DFT results

RPBE run on grain boundary diffusion of Si along the Σ5 (210)[001] symmetric tilt grain boundary in fcc Cu (remark: the same calculation in r2SCAN missed its lab check) finished: migration barrier of the Si_Cu–V_Cu complex in the [001] direction = 0.58 eV, migration barrier of the Si_Cu–V_Cu complex in the [1-20] direction = 0.64 eV, barrier to silicon migration by an interstitial or interstitialcy mechanism along [001] = 0.60 eV, barrier to silicon migration by an interstitial or interstitialcy mechanism along [1-20] = 1.04 eV